Relaxed structures from a DFT study of these cases:
- P on Si's site with added H near the interface of HfO2 on Si(001)
- P on Si's site near the interface of HfO2 on Si(001)

They can include metastable forms and reference structures, such as a clean host or a free molecule. Learned potentials proposed many of the starting structures, and made any amorphous part.

A periodic cell (H5Hf39O90PSi103), relaxed in r2SCAN:
238
Lattice="10.8885 0 0 0 10.8885 0 -0.3885 -0.5417 31.6355" pbc="T T T"
O 1.314 9.296 0.144
O 1.192 4.109 0.252
Si 7.639 8.348 0.35
Si 0.158 10.437 0.387
Si 5.368 10.693 0.403
Si 2.405 3.03 0.504
Si 10.868 5.147 0.632
Si 7.446 3.137 0.711
Si 5.824 4.93 0.707
Si 2.392 8.174 0.653
Si 1.243 1.267 1.65
Si 9.327 9.426 1.672
Si 6.548 1.292 1.824
Si 3.936 9.456 1.837
Si 3.976 4.044 1.903
Si 9.308 3.973 1.899
Si 1.15 6.696 1.943
Si 6.702 6.751 1.866
Si 2.556 -0.041 3.142
Si 10.729 2.547 3.116
Si 8.015 10.812 3.088
Si 2.588 5.381 3.244
Si 5.282 8.073 3.193
Si 10.63 8.094 3.173
Si 5.219 2.598 3.258
Si 8.054 5.418 3.264
Si 9.362 1.241 4.511
Si 1.195 3.953 4.503
Si 6.634 4.001 4.538
Si 1.163 9.463 4.485
Si 6.668 9.453 4.5
Si 3.879 1.249 4.601
Si 3.919 6.742 4.588
Si 9.389 6.741 4.627
Si 2.527 2.625 5.925
Si 8.009 2.623 5.872
Si 5.273 5.344 5.913
Si 10.761 5.332 5.901
Si 2.52 8.1 5.882
Si 7.988 8.1 5.916
Si 5.292 10.775 5.893
Si 10.702 10.783 5.89
Si 9.375 3.977 7.237
Si 3.913 9.418 7.243
Si 1.163 1.256 7.257
Si 6.647 1.26 7.252
Si 3.907 3.984 7.279
Si 1.209 6.706 7.274
Si 6.64 6.708 7.251
Si 9.359 9.433 7.283
Si 2.544 -0.11 8.581
Si 7.992 -0.1 8.637
Si 5.283 2.612 8.622
Si 10.712 2.623 8.619
Si 8.026 5.352 8.583
Si 5.251 8.03 8.601
Si 10.716 8.057 8.633
Si 2.559 5.345 8.652
Si 6.67 4.004 9.941
Si 6.61 9.38 9.949
Si 3.885 1.235 9.951
Si 9.362 1.27 9.987
Si 1.18 3.975 9.998
Si 3.926 6.691 10.021
Si 9.368 6.679 9.995
Si 1.213 9.423 9.97
Si 5.201 -0.182 11.281
Si -0.135 -0.087 11.318
Si 2.536 2.582 11.338
Si 8.029 2.68 11.321
Si 5.325 5.316 11.35
Si 7.95 8.009 11.319
Si 10.732 5.334 11.384
Si 2.553 8.065 11.357
Si 6.591 1.238 12.478
Si 9.36 9.399 12.563
Si 3.95 3.913 12.661
Si 1.263 6.667 12.733
Si 1.192 1.257 12.762
Si 9.376 3.999 12.784
Si 6.639 6.658 12.773
Si 3.886 9.397 12.771
Si 7.987 -0.047 13.789
P 5.297 2.492 13.89
Si 10.681 8.055 13.961
Si 2.717 5.315 14.107
Si 5.235 8.003 14.124
Si 2.552 -0.082 14.156
Si -0.099 2.672 14.154
Si 7.944 5.259 14.178
Si 9.205 1.305 15.249
Si 6.678 9.517 15.157
Si 6.312 3.915 15.373
Si 9.405 6.69 15.422
Si 1.109 9.387 15.411
Si 4.01 1.317 15.469
Si 1.341 4.05 15.528
Si 3.98 6.64 15.65
Si 10.311 -0.281 16.524
Si 8.095 8.305 16.495
Si 7.571 2.331 16.621
Si 2.004 7.58 16.619
Si 5.565 -0.025 16.712
Si 0.334 5.846 16.686
Si 3.02 3.007 16.885
H 6.67 5.03 17.24
O 9.188 9.475 17.19
O 6.665 1.079 17.266
Si 5.181 5.314 17.306
O 6.968 7.691 17.454
O 4.084 4.045 17.682
H 8.251 3.018 17.75
O 10.58 0.486 17.961
H 2.176 7.981 18.034
O 4.956 9.972 17.965
O 2.409 2.219 18.182
O -0.018 5.451 18.213
O 5.338 6.077 18.776
Hf 5.887 8.107 19.121
Hf 9.229 10.319 19.259
Hf 0.987 1.495 19.43
O 7.669 9.144 19.448
O 1.638 10.381 19.512
O 3.777 8.07 19.643
Hf 3.623 10.136 19.703
O 10.564 2.939 19.757
O 5.999 3.393 19.785
O 8.553 6.286 19.829
O 8.096 0.998 19.862
O 4.488 1.145 20.02
Hf 10.08 4.958 19.958
Hf 4.079 3.275 20.217
O 10.112 8.831 20.241
O 2.536 4.608 20.454
Hf 6.816 5.108 20.507
O 8.5 3.898 20.695
O 5.407 9.701 20.668
O 10.471 0.468 20.752
Hf 6.34 0.679 20.849
O 6.511 7.283 20.853
O 2.1 2.025 21.034
Hf 3.295 6.663 21.113
O 4.823 5.156 21.198
Hf 8.417 7.957 21.172
Hf 9.173 2.111 21.358
O 0.365 5.346 21.504
Hf 0.822 9.656 21.458
O 1.483 7.721 21.582
O 2.892 10.182 21.625
O 7.544 10.017 21.907
O 7.246 1.989 22.14
Hf 1.656 3.855 22.231
O 4.123 2.906 22.253
O 9.122 6.4 22.388
O 4.327 7.703 22.371
O -0.23 2.882 22.533
O 6.911 4.979 22.549
O 5.248 0.44 22.705
Hf 3.229 0.943 22.734
O 10.092 8.787 22.766
Hf 5.658 9.069 22.798
O 2.984 5.463 22.931
Hf 0.14 6.821 22.984
O 0.991 -0.236 23.287
Hf 5.008 4.581 23.27
O 7.433 8.052 23.277
O 9.176 0.859 23.384
O 2.03 2.312 23.646
Hf 8.593 9.838 23.744
O 0.821 5.097 24.043
Hf 7.834 6.08 24.024
Hf 0.193 1.535 24.064
Hf 6.761 1.544 24.079
O 1.597 7.782 24.341
O 3.268 -0.201 24.483
O 6.037 3.318 24.457
O 5.719 6.076 24.517
O 6.683 10.417 24.514
O 9.909 6.724 24.824
O 4.947 8.644 24.761
Hf 2.583 6.043 24.934
O 3.662 4.298 25.094
O 8.536 4.487 25.206
Hf 1.635 9.636 25.255
O 0.239 2.911 25.523
O 5.077 1.405 25.557
O 8.9 9.673 25.702
O 0.702 0.457 25.789
O 7.989 1.568 25.753
Hf 10.5 4.85 25.753
O 7.633 7.102 25.862
Hf 4.77 10.341 25.885
Hf 5.654 7.308 26.122
Hf 4.362 3.048 26.423
O 1.39 5.697 26.536
O 3.633 6.879 26.48
Hf 9.399 7.811 26.575
O 0.342 8.748 26.743
Hf 7.766 3.341 26.811
O 3.044 9.537 26.774
O 5.913 4.257 26.902
O 6.21 9.245 27.054
Hf 7.99 -0.081 27.291
Hf 0.453 1.871 27.347
O 2.482 2.748 27.337
O 9.747 3.419 27.338
O 9.879 6.033 27.503
O 4.481 0.378 27.925
O 9.797 0.541 27.867
O 7.062 1.749 27.99
Hf 2.308 6.704 28.111
O 6.094 6.778 28.12
O 8.87 8.942 28.208
O 1.418 0.262 28.539
O 4.713 2.996 28.749
O 7.811 4.364 28.73
O 3.653 5.332 28.681
Hf -0.081 9.763 28.672
Hf 3.113 9.968 28.787
Hf 5.846 4.932 28.881
Hf 10.058 4.654 29.005
O 1.64 8.503 28.997
O 0.505 3.013 29.084
O 6.931 -0.388 29.183
Hf 2.481 3.659 29.153
O 1.174 5.404 29.174
O 4.387 8.503 29.241
Hf 6.371 8.528 29.175
Hf 5.621 1.211 29.271
O 7.487 7.34 30.456
O 10.206 10.229 30.515
O 4.439 -0.006 30.648
O 2.77 2.414 30.701
O 5.337 4.843 30.796
H 7.264 2.26 30.865
O 9.757 5.099 30.916
H 2.648 6.957 31.127
O 6.101 9.005 31.548

A periodic cell (H5Hf39O90PSi103, charge +2), relaxed in r2SCAN:
238
Lattice="10.8885 0 0 0 10.8885 0 -0.3885 -0.5417 31.6355" pbc="T T T"
O 1.326 9.344 0.155
O 1.195 4.144 0.272
Si 7.641 8.379 0.372
Si 0.159 10.476 0.393
Si 5.363 10.709 0.415
Si 2.41 3.069 0.525
Si 10.871 5.185 0.64
Si 7.448 3.174 0.717
Si 5.83 4.967 0.711
Si 2.392 8.213 0.667
Si 1.239 1.31 1.66
Si 9.327 9.472 1.682
Si 6.537 1.335 1.827
Si 9.304 4.018 1.905
Si 3.978 4.098 1.916
Si 6.697 6.789 1.881
Si 3.929 9.494 1.857
Si 1.143 6.742 1.954
Si 8.013 -0.023 3.09
Si 10.727 2.596 3.122
Si 2.552 0.009 3.152
Si 5.281 8.119 3.206
Si 10.629 8.146 3.183
Si 5.22 2.652 3.269
Si 2.589 5.437 3.253
Si 8.054 5.463 3.272
Si 9.355 1.299 4.517
Si 1.191 4.009 4.504
Si 1.159 9.518 4.498
Si 6.663 9.512 4.502
Si 3.873 1.305 4.606
Si 6.632 4.061 4.555
Si 3.912 6.802 4.601
Si 9.384 6.794 4.63
Si 5.287 -0.053 5.896
Si 10.698 -0.041 5.896
Si 2.522 2.687 5.924
Si 8.008 2.683 5.883
Si 5.271 5.416 5.928
Si 10.761 5.391 5.901
Si 2.518 8.164 5.898
Si 7.983 8.159 5.911
Si 9.373 4.047 7.242
Si 1.16 1.325 7.263
Si 6.637 1.325 7.255
Si 3.902 4.047 7.276
Si 1.2 6.768 7.279
Si 6.628 6.801 7.266
Si 3.907 9.492 7.256
Si 9.35 9.49 7.274
Si 7.977 -0.051 8.624
Si 2.542 -0.03 8.592
Si 5.269 2.681 8.622
Si 10.711 2.696 8.625
Si 2.567 5.417 8.647
Si 8.015 5.431 8.573
Si 5.25 8.132 8.635
Si 10.707 8.127 8.629
Si 6.652 4.092 9.924
Si 3.88 1.319 9.972
Si 9.362 1.304 9.955
Si 1.204 4.037 10
Si 3.927 6.763 10.023
Si 9.333 6.769 9.986
Si 1.207 9.492 9.96
Si 6.597 9.499 10.007
Si 7.985 2.705 11.25
Si -0.139 -0.025 11.311
Si -0.124 5.464 11.334
Si 2.556 8.148 11.34
Si 7.944 8.105 11.347
Si 5.197 -0.031 11.363
Si 2.545 2.653 11.379
Si 5.313 5.382 11.362
Si 9.576 3.859 12.538
Si 6.574 1.424 12.609
Si 9.341 9.507 12.582
Si 3.93 4.031 12.708
Si 1.25 6.781 12.722
Si 1.191 1.296 12.765
Si 6.555 6.796 12.777
Si 3.86 9.486 12.769
H 8.415 4.511 13.435
Si 7.969 0.054 13.823
Si 10.682 8.161 13.956
P 5.259 2.702 14.093
Si 2.646 5.414 14.097
Si 2.533 -0.036 14.166
Si -0.106 2.686 14.171
Si 5.172 8.116 14.154
Si 7.766 5.584 14.401
Si 6.656 9.606 15.155
Si 9.218 1.335 15.308
Si 1.101 9.441 15.45
Si 3.958 1.341 15.512
Si 1.275 4.114 15.485
Si 9.467 6.806 15.457
Si 6.477 4.005 15.639
Si 3.878 6.746 15.648
Si 8.07 8.37 16.469
Si 10.301 -0.27 16.582
Si 5.535 0.008 16.738
Si 0.319 5.858 16.745
Si 1.944 7.631 16.68
Si 7.662 2.308 16.794
Si 2.837 2.963 16.844
Si 5.017 5.214 17.141
O 9.154 9.497 17.191
O 6.618 1.13 17.31
O 6.921 7.648 17.312
O 3.909 4.026 17.558
O 4.929 9.935 17.91
O 10.547 0.433 18.034
H 8.322 2.941 17.959
O 2.236 2.178 18.114
H 2.146 8.03 18.088
O -0.017 5.383 18.235
O 5.672 5.745 18.523
Hf 5.954 8.002 19.075
Hf 9.216 10.236 19.338
O 7.715 8.971 19.378
Hf 0.987 1.4 19.483
O 1.651 10.288 19.533
O 3.892 7.899 19.566
Hf 3.658 10.02 19.707
O 10.565 2.842 19.779
O 8.565 6.134 19.827
O 8.078 0.917 19.867
O 4.343 1.074 19.915
O 5.999 3.025 20.022
Hf 10.105 4.855 20.005
Hf 3.982 3.177 20.303
O 10.11 8.736 20.306
O 2.501 4.556 20.488
Hf 6.843 4.942 20.486
O 5.496 9.713 20.576
O 8.516 3.777 20.708
O 6.516 7.114 20.744
O 10.479 0.377 20.789
Hf 6.252 0.872 20.78
O 2.112 1.991 21.051
O 4.83 5.056 21.089
Hf 3.333 6.619 21.154
Hf 8.388 7.851 21.178
Hf 9.206 1.999 21.413
O 0.364 5.291 21.548
Hf 0.858 9.578 21.486
O 1.53 7.65 21.581
O 2.95 10.075 21.624
O 7.641 9.903 21.853
O 7.297 1.927 22.191
O 4.089 2.861 22.289
Hf 1.659 3.824 22.303
O 4.424 7.683 22.323
O 9.148 6.355 22.4
O 6.917 4.939 22.519
O 5.236 0.432 22.632
O -0.218 2.835 22.556
Hf 3.192 0.849 22.775
Hf 5.704 9.117 22.77
O 3.042 5.442 22.941
O 10.197 8.748 22.852
Hf 0.169 6.778 23.012
O 7.432 7.978 23.232
O 1.091 -0.222 23.25
Hf 5.031 4.543 23.267
O 9.237 0.781 23.384
O 2.042 2.272 23.678
Hf 8.63 9.771 23.72
Hf 7.857 6.024 24.029
Hf 0.215 1.491 24.101
Hf 6.785 1.499 24.114
O 0.87 5.05 24.063
O 1.642 7.741 24.347
O 6.013 3.268 24.443
O 6.699 10.363 24.419
O 3.303 -0.254 24.503
O 5.746 6.017 24.517
O 9.939 6.67 24.835
O 4.983 8.609 24.752
Hf 2.624 6.006 24.965
O 3.682 4.257 25.1
O 8.559 4.436 25.214
Hf 1.659 9.578 25.291
O 0.266 2.874 25.547
O 5.126 1.34 25.58
O 8.89 9.632 25.701
O 0.73 0.407 25.796
O 8.014 1.526 25.757
Hf 10.527 4.814 25.776
O 7.663 7.068 25.839
Hf 4.785 10.283 25.912
Hf 5.687 7.273 26.108
Hf 4.399 3.005 26.419
O 3.671 6.853 26.49
O 1.42 5.676 26.554
Hf 9.419 7.784 26.581
O 0.364 8.711 26.746
Hf 7.806 3.306 26.848
O 3.06 9.498 26.798
O 5.949 4.212 26.902
O 6.241 9.215 27.047
Hf 8.026 -0.12 27.312
O 2.522 2.71 27.344
Hf 0.493 1.84 27.371
O 9.785 3.395 27.358
O 9.9 6.003 27.51
O 4.501 0.339 27.94
O 9.831 0.511 27.87
O 7.095 1.711 28
Hf 2.347 6.689 28.13
O 6.137 6.749 28.112
O 8.903 8.914 28.216
O 1.443 0.236 28.556
O 7.837 4.333 28.744
O 3.689 5.308 28.68
Hf -0.059 9.736 28.698
O 4.746 2.967 28.762
Hf 3.134 9.948 28.827
Hf 5.872 4.908 28.883
Hf 10.101 4.638 29.022
O 1.654 8.483 29.017
O 0.545 2.993 29.095
O 6.948 -0.426 29.191
Hf 2.521 3.64 29.155
O 1.211 5.386 29.187
O 4.394 8.455 29.24
Hf 6.378 8.495 29.177
Hf 5.647 1.181 29.275
O 7.494 7.355 30.485
O 10.205 10.251 30.519
O 4.429 -0.028 30.643
O 2.791 2.434 30.735
O 5.356 4.869 30.798
H 7.273 2.292 30.876
O 9.771 5.127 30.916
H 2.657 6.99 31.15
O 6.096 9.022 31.576

A periodic cell (H5Hf39O90PSi103, charge +2), relaxed in r2SCAN:
238
Lattice="10.8885 0 0 0 10.8885 0 -0.3885 -0.5417 31.6355" pbc="T T T"
O 1.325 9.347 0.154
O 1.192 4.145 0.273
Si 7.638 8.381 0.372
Si 0.158 10.479 0.392
Si 5.36 10.71 0.415
Si 2.408 3.071 0.526
Si 10.869 5.188 0.64
Si 7.447 3.177 0.719
Si 5.829 4.969 0.71
Si 2.39 8.215 0.669
Si 1.236 1.312 1.661
Si 9.325 9.475 1.681
Si 6.534 1.337 1.827
Si 9.302 4.023 1.909
Si 3.977 4.101 1.914
Si 6.694 6.792 1.881
Si 3.926 9.497 1.86
Si 1.14 6.745 1.955
Si 8.011 -0.02 3.089
Si 10.725 2.599 3.123
Si 2.548 0.012 3.154
Si 5.279 8.121 3.206
Si 10.626 8.15 3.184
Si 5.217 2.655 3.269
Si 2.588 5.439 3.25
Si 8.05 5.468 3.276
Si 9.352 1.301 4.518
Si 1.191 4.012 4.501
Si 1.153 9.523 4.5
Si 6.663 9.514 4.501
Si 3.869 1.308 4.608
Si 6.628 4.063 4.556
Si 3.909 6.803 4.601
Si 9.379 6.802 4.635
Si 5.287 -0.051 5.894
Si 10.692 -0.038 5.901
Si 2.517 2.69 5.927
Si 8.005 2.686 5.883
Si 5.267 5.418 5.929
Si 10.763 5.396 5.896
Si 2.513 8.165 5.895
Si 7.982 8.17 5.919
Si 9.38 4.049 7.235
Si 3.906 9.491 7.25
Si 1.151 1.331 7.267
Si 6.635 1.325 7.255
Si 3.893 4.053 7.277
Si 1.194 6.774 7.279
Si 6.628 6.802 7.266
Si 9.343 9.504 7.291
Si 2.534 -0.037 8.582
Si 7.977 -0.026 8.647
Si 5.267 2.685 8.614
Si 10.703 2.699 8.637
Si 2.551 5.415 8.649
Si 8.035 5.441 8.562
Si 5.247 8.133 8.633
Si 10.701 8.128 8.634
Si 6.689 4.074 9.892
Si 3.881 1.307 9.956
Si 9.345 1.341 9.996
Si 1.172 4.066 10.012
Si 3.911 6.762 10.015
Si 9.345 6.764 10.002
Si 1.202 9.494 9.961
Si 6.594 9.499 10.003
Si 10.736 -0.022 11.311
Si 2.485 2.616 11.345
Si 8.007 2.769 11.315
Si 5.384 5.415 11.293
Si 7.93 8.096 11.343
Si 2.553 8.151 11.346
Si 5.192 -0.038 11.359
Si 10.703 5.414 11.389
Si 4.13 3.829 12.486
Si 6.588 1.409 12.584
Si 9.324 9.507 12.579
Si 1.173 6.83 12.704
Si 1.148 1.306 12.784
Si 9.34 4.072 12.769
Si 6.609 6.746 12.802
Si 3.858 9.484 12.77
H 3.522 4.948 13.407
Si 7.971 0.057 13.822
Si 10.637 8.178 13.985
P 5.293 2.662 14.1
Si 10.713 2.727 14.135
Si 5.194 8.105 14.133
Si 2.516 -0.034 14.158
Si 7.976 5.382 14.177
Si 2.424 5.647 14.338
Si 6.655 9.609 15.148
Si 9.212 1.341 15.312
Si 9.409 6.781 15.439
Si 1.087 9.455 15.45
Si 3.938 1.33 15.503
Si 1.214 4.068 15.528
Si 6.549 4.04 15.568
Si 3.918 6.835 15.726
Si 8.059 8.362 16.463
Si 10.287 -0.266 16.579
Si 5.522 0.007 16.729
Si 0.281 5.883 16.74
Si 1.925 7.667 16.707
Si 7.64 2.313 16.776
Si 2.856 2.968 16.845
Si 5.077 5.215 17.112
O 9.148 9.493 17.189
O 6.593 1.138 17.299
O 6.891 7.673 17.311
O 3.954 4.034 17.495
H 8.297 2.943 17.946
O 4.912 9.942 17.904
O 10.55 0.435 18.029
O 2.278 2.213 18.145
H 2.075 8.033 18.133
O -0.005 5.418 18.244
O 5.711 5.721 18.513
Hf 5.955 8.004 19.085
Hf 9.219 10.234 19.333
O 7.72 8.967 19.383
Hf 0.992 1.403 19.478
O 1.654 10.291 19.526
O 3.892 7.89 19.559
Hf 3.658 10.016 19.705
O 10.571 2.846 19.768
O 8.571 6.134 19.828
O 8.08 0.912 19.865
O 4.343 1.067 19.925
O 5.999 3.014 20.027
Hf 10.111 4.856 20.005
Hf 3.981 3.168 20.303
O 10.114 8.736 20.304
O 2.502 4.55 20.486
Hf 6.845 4.937 20.478
O 5.498 9.705 20.57
O 8.52 3.774 20.701
O 6.521 7.106 20.746
O 10.483 0.379 20.783
Hf 6.254 0.867 20.78
O 2.109 1.984 21.054
O 4.831 5.052 21.081
Hf 3.332 6.614 21.151
Hf 8.392 7.848 21.178
Hf 9.207 1.997 21.408
O 0.368 5.288 21.549
Hf 0.858 9.577 21.484
O 1.53 7.649 21.578
O 2.949 10.069 21.623
O 7.636 9.902 21.856
O 7.3 1.924 22.19
O 4.084 2.859 22.288
Hf 1.661 3.82 22.304
O 4.425 7.679 22.317
O 9.151 6.351 22.4
O 6.919 4.936 22.514
O 5.237 0.427 22.631
O -0.217 2.832 22.553
Hf 3.191 0.844 22.774
O 10.196 8.745 22.848
Hf 5.705 9.112 22.77
O 3.044 5.44 22.938
Hf 0.171 6.776 23.012
O 1.09 -0.226 23.249
O 7.434 7.974 23.232
Hf 5.034 4.541 23.263
O 9.239 0.777 23.381
O 2.042 2.267 23.679
Hf 8.629 9.768 23.72
Hf 7.858 6.02 24.027
Hf 0.214 1.488 24.1
Hf 6.786 1.496 24.113
O 0.872 5.047 24.062
O 1.644 7.738 24.345
O 6.013 3.265 24.438
O 6.698 10.36 24.421
O 3.304 -0.258 24.502
O 5.747 6.014 24.514
O 4.984 8.604 24.749
O 9.941 6.667 24.835
Hf 2.626 6.003 24.964
O 3.683 4.254 25.097
O 8.561 4.433 25.213
Hf 1.66 9.575 25.29
O 0.266 2.871 25.545
O 5.127 1.338 25.578
O 8.89 9.63 25.7
O 0.731 0.405 25.795
O 8.015 1.524 25.755
Hf 10.528 4.811 25.776
O 7.664 7.064 25.837
Hf 4.786 10.28 25.91
Hf 5.689 7.269 26.107
Hf 4.399 3.002 26.417
O 3.672 6.851 26.489
O 1.421 5.674 26.553
Hf 9.42 7.781 26.58
O 0.365 8.709 26.745
Hf 7.808 3.303 26.847
O 3.061 9.496 26.797
O 5.949 4.208 26.9
O 6.241 9.21 27.046
Hf 8.027 -0.123 27.311
O 2.522 2.708 27.343
Hf 0.494 1.838 27.37
O 9.786 3.393 27.358
O 9.901 6.001 27.509
O 4.502 0.336 27.938
O 9.832 0.509 27.868
O 7.096 1.708 27.999
Hf 2.348 6.687 28.129
O 6.138 6.746 28.111
O 8.905 8.912 28.215
O 1.444 0.233 28.554
O 7.837 4.33 28.742
O 3.69 5.305 28.678
Hf -0.058 9.734 28.697
O 4.746 2.964 28.762
Hf 3.134 9.946 28.826
Hf 5.872 4.904 28.881
Hf 10.102 4.637 29.021
O 1.654 8.481 29.016
O 0.545 2.991 29.094
O 6.947 -0.43 29.19
Hf 2.521 3.638 29.154
O 1.212 5.385 29.186
O 4.392 8.45 29.238
Hf 6.376 8.492 29.176
Hf 5.648 1.178 29.273
O 7.493 7.356 30.485
O 10.205 10.253 30.518
O 4.427 -0.029 30.64
O 2.789 2.435 30.735
O 5.357 4.869 30.797
H 7.274 2.295 30.878
O 9.77 5.128 30.915
H 2.657 6.992 31.154
O 6.092 9.022 31.577

A periodic cell (H5Hf39O90PSi103, charge +1, net moment 1 μB), relaxed in r2SCAN:
238
Lattice="10.8885 0 0 0 10.8885 0 -0.3885 -0.5417 31.6355" pbc="T T T"
O 1.336 9.342 0.151
O 1.2 4.14 0.265
Si 7.642 8.375 0.365
Si 0.166 10.471 0.391
Si 5.365 10.707 0.415
Si 2.414 3.064 0.523
Si 10.876 5.179 0.64
Si 7.456 3.17 0.719
Si 5.836 4.963 0.709
Si 2.4 8.21 0.67
Si 1.246 1.304 1.664
Si 9.332 9.465 1.679
Si 6.546 1.329 1.827
Si 9.313 4.014 1.913
Si 3.986 4.09 1.914
Si 6.705 6.784 1.88
Si 3.936 9.489 1.864
Si 1.15 6.737 1.954
Si 8.02 -0.03 3.093
Si 10.737 2.591 3.131
Si 2.56 0.004 3.161
Si 5.291 8.111 3.212
Si 10.636 8.14 3.186
Si 5.229 2.644 3.27
Si 2.597 5.429 3.254
Si 8.06 5.46 3.28
Si 9.363 1.29 4.524
Si 1.205 4.003 4.515
Si 1.165 9.51 4.505
Si 6.674 9.504 4.51
Si 3.886 1.299 4.614
Si 6.641 4.049 4.561
Si 3.922 6.788 4.607
Si 9.393 6.791 4.641
Si 5.301 -0.06 5.908
Si 10.704 -0.05 5.906
Si 2.54 2.681 5.94
Si 8.02 2.675 5.896
Si 5.279 5.397 5.938
Si 10.771 5.385 5.913
Si 2.529 8.152 5.904
Si 7.996 8.158 5.928
Si 1.166 1.321 7.266
Si 6.649 1.318 7.273
Si 3.915 4.037 7.306
Si 9.384 4.042 7.256
Si 1.212 6.761 7.293
Si 6.64 6.784 7.268
Si 3.915 9.482 7.262
Si 9.357 9.493 7.301
Si 2.548 -0.037 8.595
Si 10.735 2.695 8.64
Si 8.025 5.423 8.592
Si 5.256 8.106 8.632
Si 10.717 8.117 8.646
Si 7.995 -0.037 8.664
Si 5.293 2.666 8.658
Si 2.568 5.404 8.675
Si 3.891 1.286 9.985
Si 9.393 1.326 9.996
Si 1.206 4.035 10.04
Si 6.691 4.07 9.959
Si 3.94 6.747 10.04
Si 9.367 6.742 10.007
Si 1.221 9.485 9.97
Si 6.619 9.452 9.999
Si 5.202 -0.126 11.345
Si -0.116 -0.025 11.324
Si 8.099 2.76 11.324
Si 7.96 8.073 11.348
Si 2.57 2.646 11.403
Si 5.334 5.372 11.383
Si 10.736 5.409 11.394
Si 2.556 8.13 11.352
H 5.389 2.58 11.681
Si 6.361 1.622 12.446
Si 9.311 9.537 12.568
Si 3.945 4.03 12.744
Si 1.222 6.783 12.721
Si 1.178 1.331 12.782
Si 9.381 4.075 12.793
Si 6.614 6.744 12.797
Si 3.86 9.463 12.782
Si 7.904 0.126 13.735
Si 10.656 8.183 13.952
Si 2.63 5.431 14.104
Si 5.2 8.088 14.142
Si 2.537 -0.012 14.167
Si -0.132 2.74 14.168
P 5.231 2.744 14.22
Si 7.976 5.378 14.184
Si 6.637 9.655 15.099
Si 9.19 1.347 15.255
Si 9.427 6.793 15.408
Si 1.098 9.456 15.427
Si 1.268 4.131 15.515
Si 3.932 1.356 15.567
Si 6.563 4.048 15.622
Si 3.888 6.76 15.643
Si 8.069 8.393 16.411
Si 10.284 -0.252 16.539
Si 5.532 0.015 16.739
Si 0.301 5.905 16.729
Si 1.951 7.657 16.669
Si 7.668 2.307 16.78
Si 2.859 3.018 16.89
Si 5.09 5.249 17.11
O 9.141 9.517 17.166
O 6.623 1.127 17.314
O 6.896 7.734 17.273
O 3.984 4.062 17.558
O 4.945 9.935 17.925
O 10.543 0.463 17.994
H 8.366 2.89 17.95
H 2.141 8.087 18.071
O 2.309 2.314 18.243
O -0.038 5.441 18.232
O 5.723 5.79 18.512
Hf 5.948 8.028 19.047
Hf 9.206 10.254 19.301
O 7.705 8.992 19.378
Hf 0.968 1.42 19.462
O 1.64 10.315 19.517
O 3.885 7.91 19.56
Hf 3.645 10.025 19.694
O 10.547 2.862 19.768
O 8.55 6.163 19.826
O 8.061 0.92 19.864
O 4.314 1.082 19.916
O 5.963 3.036 20.014
Hf 10.09 4.878 19.981
Hf 3.934 3.187 20.232
O 10.097 8.762 20.285
O 2.467 4.572 20.476
Hf 6.816 4.971 20.452
O 5.476 9.737 20.582
O 8.488 3.795 20.669
O 6.501 7.147 20.74
O 10.461 0.397 20.768
Hf 6.227 0.904 20.766
O 4.8 5.078 21.048
O 2.07 1.99 21.055
Hf 3.315 6.635 21.133
Hf 8.372 7.871 21.166
Hf 9.187 2.022 21.385
O 0.338 5.3 21.54
Hf 0.836 9.596 21.468
O 1.504 7.666 21.566
O 2.928 10.087 21.615
O 7.613 9.913 21.861
O 7.284 1.952 22.176
O 4.04 2.891 22.245
Hf 1.645 3.832 22.285
O 4.401 7.693 22.315
O 9.126 6.367 22.397
O -0.24 2.846 22.547
O 6.888 4.959 22.493
O 5.221 0.467 22.626
Hf 3.176 0.874 22.747
Hf 5.687 9.128 22.748
O 10.169 8.758 22.833
O 3.022 5.457 22.925
Hf 0.148 6.788 22.997
O 1.063 -0.218 23.244
Hf 5.004 4.553 23.229
O 7.41 7.986 23.233
O 9.21 0.792 23.38
O 2.023 2.28 23.673
Hf 8.608 9.779 23.711
Hf 7.831 6.03 24.014
Hf 0.193 1.501 24.085
Hf 6.772 1.509 24.096
O 0.853 5.062 24.053
O 1.624 7.753 24.335
O 5.971 3.269 24.403
O 6.67 10.375 24.414
O 3.289 -0.236 24.487
O 5.723 6.018 24.505
O 4.963 8.612 24.742
O 9.923 6.678 24.827
Hf 2.607 6.017 24.948
O 3.658 4.267 25.083
O 8.539 4.44 25.206
Hf 1.647 9.594 25.27
O 0.245 2.882 25.535
O 5.12 1.351 25.584
O 8.862 9.638 25.695
O 0.714 0.419 25.785
O 7.992 1.536 25.753
Hf 10.509 4.824 25.764
O 7.645 7.068 25.832
Hf 4.774 10.291 25.893
Hf 5.67 7.278 26.094
Hf 4.382 3.017 26.399
O 1.404 5.684 26.542
O 3.655 6.855 26.482
Hf 9.403 7.791 26.569
O 0.344 8.726 26.728
Hf 7.796 3.309 26.846
O 3.047 9.507 26.782
O 5.938 4.211 26.888
O 6.223 9.218 27.039
Hf 8.009 -0.115 27.307
O 2.507 2.715 27.333
Hf 0.479 1.846 27.357
O 9.774 3.403 27.352
O 9.886 6.011 27.504
O 4.49 0.339 27.935
O 9.817 0.516 27.861
O 7.091 1.717 28.007
Hf 2.334 6.689 28.119
O 6.118 6.75 28.103
O 8.89 8.919 28.208
O 1.432 0.239 28.543
O 7.824 4.34 28.738
O 3.676 5.307 28.674
Hf -0.072 9.74 28.684
O 4.733 2.969 28.752
Hf 3.121 9.948 28.809
Hf 5.856 4.908 28.875
Hf 10.091 4.644 29.016
O 1.639 8.482 28.998
O 0.532 2.994 29.087
Hf 2.509 3.637 29.149
O 6.933 -0.427 29.183
O 1.199 5.387 29.177
O 4.378 8.456 29.232
Hf 6.363 8.494 29.172
Hf 5.632 1.182 29.271
O 7.488 7.355 30.473
O 10.212 10.245 30.515
O 4.429 -0.027 30.642
O 2.786 2.43 30.724
O 5.358 4.863 30.793
H 7.28 2.289 30.876
O 9.772 5.119 30.915
H 2.664 6.992 31.15
O 6.093 9.016 31.567
